| Formula | Case | Functional | Remark | Log10 of the surface mass-transport diffusivity δD in cm³/s at 100 °C (along [11-1], stoichiometric crystal) | Log10 of the surface mass-transport diffusivity δD in cm³/s at 300 °C (along [11-1], stoichiometric crystal) | Log10 of the surface mass-transport diffusivity δD in cm³/s at 400 °C (along [11-1], stoichiometric crystal) |
|---|---|---|---|---|---|---|
| the W vacancy on Si-terminated C11b WSi2(112) | top atoms shifted to the lowest form found in the cut's own cell | PBEsol + transition-state theory with r2SCAN vibrations | the same calculation in r2SCAN missed its lab check on pure metals' adatoms; its lowest form is Si vacancy plus W vacancy plus Si adatom; a lower path may exist; may depend on the cell's size; this form of the face wouldn't be stable in equilibrium; may not be converged with the cell's size | -85.9 | -58.5 | -51.0 |